We ran GAM on rhombohedral LaCrAs2 (R-3m) and found that its magnetization M is 0.7 μ_B/atom.
When a slab model of the (001) surface of TaNb11 (≈15 Å thick, Nb → Cr substitution at the outermost Nb sites) is calculated with r2SCAN, the magnetization M is 0.5 μ_B/atom.
We ran PBEsol on the monoclinic Zn2Cr3O8 (100) surface (C2/m) (14.2 Å thick film) and found that its magnetization M is 0.5 μ_B/atom.
We ran PBEsol on L21 MnRh2Al and found that its magnetization M is 1.0 μ_B/atom.
We ran HISS on tetragonal Pt4Ni3Pd3Cu2 (I4/mmm) (remark: doubtful) and found that its magnetization M is 0.4 μ_B/atom.
We ran r2SCAN on the (11-20) surface of PtPd2Ni4 (R3m) (5.3 Å film) and found that its magnetization M is 0.7 μ_B/atom.
We ran r2SCAN on the (100) surface of Fe5Co4Ge (C2/m) (17.2 Å film) and found that its magnetization M is 2.1 μ_B/atom.
When the tetragonal Rh4Ni5 (100) surface (I4/mmm) (3.9 Å thick film) is calculated with r2SCAN, the magnetization M is 1.1 μ_B/atom.
When cubic V4Co3Ru (Im-3m) is calculated with r2SCAN+rVV10, the magnetization M is 0.8 μ_B/atom.
We ran r2SCAN on monoclinic MnGeSe4 (P2/m) and found that its magnetization M is 0.5 μ_B/atom.
We ran BEEF-vdW on the (110) surface of Ba2CaFeO6 (Fm-3m) (11.5 Å film) and found that its magnetization M is 0.4 μ_B/atom.
When monoclinic ZnMoF6 (C2/m) is calculated with HSE03, the magnetization M is 0.2 μ_B/atom.
When tetragonal Ti2FeCoSb2 (I-42d) is calculated with r2SCAN, the magnetization M is 0.2 μ_B/atom.
We ran PBEsol on rhombohedral AgCuF6 (R-3) and found that its magnetization M is 0.0 μ_B/atom.
When the cubic Rh2NiGe (110) surface (Fm-3m) (6.2 Å thick film) is calculated with SOGGA, the magnetization M is 0.3 μ_B/atom.
When monoclinic Na2Li2NpO5 (Cm) is calculated with PBEsol+U, the magnetization M is 0.1 μ_B/atom.
We ran PBEsol+U on the (10-10) surface of Sn2NiF6 (P-3) (15.2 Å film) and found that its magnetization M is 0.2 μ_B/atom.
When the hexagonal RuCo2Ni (11-20) surface (P-6m2) (6.4 Å thick film) is calculated with PBEsol, the magnetization M is 1.0 μ_B/atom.
When tetragonal ScTa2VRu4 (P4/mmm) is calculated with PBEsol, the magnetization M is 0.1 μ_B/atom.
When the (110) surface of V3Mn2Fe (P4/mmm) (8.0 Å film) is calculated with r2SCAN (remark: doubtful), the magnetization M is 0.3 μ_B/atom.
When the hexagonal cobalt (11-20) surface (P6/mmm) (9.7 Å thick film) is calculated with HSE06, the magnetization M is 1.9 μ_B/atom.
When the hexagonal FrMnBr3 (10-10) surface (P63/mmc) (13.2 Å thick film) is calculated with HSE06 (remark: not the ground state), the magnetization M is 1.0 μ_B/atom.
We ran LDA on the rhombohedral Fe3Ga2 (11-20) surface (R-3m) (8.1 Å thick film) and found that its magnetization M is 1.2 μ_B/atom.
We ran PBEsol on the tetragonal Co2Zn2Ga (100) surface (P4/mbm) (8.8 Å thick film) and found that its magnetization M is 0.2 μ_B/atom.